{"formula": "LiAlAs2O7", "sg": "C2, No. 5", "xc": "r²SCAN", "vibrational entropy (50 K) [J/(mol K)]": 8}
{"formula": "CdI2-type SiS2", "sg": "P-3m1", "xc": "r2SCAN+rVV10", "vibrational entropy (50 K) [J/(mol K)]": 2.4}
{"formula": "MnInGaO4", "sg": "Imma, No. 74", "xc": "r2SCAN+U", "vibrational entropy (50 K) [J/(mol K)]": 7.0}
{"formula": "ZnInF6", "sg": "R-3, No. 148", "xc": "r²SCAN", "vibrational entropy (50 K) [J/(mol K)]": 18.4}
{"formula": "SrLaO2(O2)", "sg": "Cm, No. 8", "xc": "r²SCAN", "vibrational entropy (50 K) [J/(mol K)]": 13.2}
{"formula": "MnSnO4", "sg": "Cmmm, No. 65", "xc": "r2SCAN+U", "vibrational entropy (50 K) [J/(mol K)]": 3.0}
{"formula": "NiSeO2", "sg": "P1, No. 1", "xc": "r2SCAN+U", "vibrational entropy (50 K) [J/(mol K)]": 9.6}